{"compound": "KTaF6", "space_group": "R-3, rhombohedral", "method": "DFT (PBEsol)", "bulk modulus [GPa]": 15}
{"compound": "BiInSb2S6", "space_group": "Cm, monoclinic", "method": "rVV10", "bulk modulus [GPa]": 36}
{"compound": "CdMg2ZnSeTe3", "space_group": "Amm2", "method": "DFT (PBEsol)", "bulk modulus [GPa]": 41}
{"compound": "In4AlP3N2", "space_group": "Cm, monoclinic", "method": "PET-MAD-S 1.6 (machine-learned potential)", "bulk modulus [GPa]": 90}
{"compound": "Li2TeI4Br2", "space_group": "C2, monoclinic", "method": "rVV10", "bulk modulus [GPa]": 16}
{"compound": "MgPb3Ga4O10", "space_group": "P1", "method": "DFT (PBEsol)", "bulk modulus [GPa]": 60}
{"compound": "Hf8CoRhZn2", "space_group": "I4/mmm, tetragonal", "method": "DFT (PBEsol)", "bulk modulus [GPa]": 134}
{"compound": "ZnAlGaSe3Te", "space_group": "P1", "method": "PET-OMAD-S (machine-learned potential)", "bulk modulus [GPa]": 38}
{"compound": "MgLaPdAg", "space_group": "R3m, rhombohedral", "method": "DFT (PBEsol)", "bulk modulus [GPa]": 67}
{"compound": "Na2Li2TiO4", "space_group": "C2/m, monoclinic", "method": "MACE-MPA-0 (machine-learned potential)", "bulk modulus [GPa]": 70}
{"compound": "TiNbVW", "space_group": "F-43m, cubic", "method": "hybrid DFT (HSE06)", "bulk modulus [GPa]": 199}
{"compound": "Hf3ScTi4P4", "space_group": "I4mm, tetragonal", "method": "DFT (PBEsol)", "bulk modulus [GPa]": 161}
{"compound": "FeMo3Al2", "space_group": "P3m1, trigonal", "method": "DFT (PBEsol)", "remark": "not the ground state", "bulk modulus [GPa]": 198}
{"compound": "YScAl4", "space_group": "F-43m, cubic", "method": "MACE-MPA-0 (machine-learned potential)", "bulk modulus [GPa]": 84}
{"compound": "NiCuTe", "space_group": "F-43m, cubic", "method": "DFT-LDA", "bulk modulus [GPa]": 132}
{"compound": "ScGeSe3", "space_group": "R-3", "method": "PET-OMAD-S+D3(BJ) (machine-learned potential)", "bulk modulus [GPa]": 41}
{"compound": "Ca2La2Ru", "space_group": "P4/mmm, tetragonal", "method": "PET-OMat-S (machine-learned potential)", "bulk modulus [GPa]": 35}
{"compound": "SnPbTi2O6", "space_group": "P4mm", "method": "MACE-MPA-0+D3(BJ) (machine-learned potential)", "bulk modulus [GPa]": 61}
{"compound": "Zn8PdPt", "space_group": "P4/m, tetragonal", "method": "DFT (PBEsol)", "bulk modulus [GPa]": 132}
{"compound": "Mo4Ag", "space_group": "I4/m, tetragonal", "method": "DFT (PBEsol)", "bulk modulus [GPa]": 235}
{"compound": "Hf4AlC2As", "space_group": "P-6m2, hexagonal", "method": "MACE-MPA-0 (machine-learned potential)", "bulk modulus [GPa]": 147}
{"compound": "Sr2ScNbO6", "space_group": "Fm-3m, cubic", "method": "BEEF-vdW", "bulk modulus [GPa]": 146}
{"compound": "La2YAlO6", "space_group": "R-3, rhombohedral", "method": "PET-MAD-S 1.6+D3(BJ) (machine-learned potential)", "bulk modulus [GPa]": 151}
{"compound": "BaCaBeSb2", "space_group": "Cmc21, orthorhombic", "method": "SevenNet-0 (machine-learned potential)", "bulk modulus [GPa]": 39}